Computed values

formula  space group  method  θD from elastic constants [K]
trigonal Pb6AgZnLa10  #162  r²SCAN  173.2
BaMgGe  Pnma  MACE-MPA-0 (machine-learned potential)  216.9
Cs2PbCd2Se4  C2/m  PET-OMAD-S+D3(BJ) (machine-learned potential)  172.7
orthorhombic Hg2BeS3  #36  r²SCAN  238.4
monoclinic TlHClBr  #8  GGA-PBEsol  47.10
TiV2Mn  Immm  GGA-PBEsol  413.1
orthorhombic AlCuCa  #62  GGA-PBEsol  363.0
tetragonal PtRhW  #107  GGA-PBEsol  377.0
monoclinic SnIn2PdCu5Sb  #6  MACE-MPA-0 (machine-learned potential)  168.2
orthorhombic V2CaSr2O7  #38  PET-OMAD-S (machine-learned potential)  588.9
monoclinic Au2Pd6Zr  #12  GGA-PBEsol  301.5
orthorhombic Cd8SeTe7  #25  SevenNet-0 (machine-learned potential)  138.9